{"formula": "amorphous InGaZnO4", "case": "Zn atom (bonded to 4 O; 2.94 Å from the defect) at interstitial H (charge -1; as a hydroxyl; nearest metals Zn at 2.3 Å, Ga at 2.3 Å, Ga at 2.5 Å, Ga at 2.6 Å and Zn at 2.9 Å)", "xc": "r²SCAN", "remark": "not checked against measurements; a learned potential made the glass; it may ionize in a larger cell; metals trap two of the electrons, and in HSE06 such forms are almost never as stable as charge +1; without the cell's charged background, about 0.2 eV higher per unit of positive charge; with the core hole its sign may differ", "initial-state Zn 1s binding-energy shift (relative to its element's mean in the defect-free film) [eV]": -0.59, "initial-state Zn 1s binding-energy shift (relative to the same atom without the defect) [eV]": -0.09}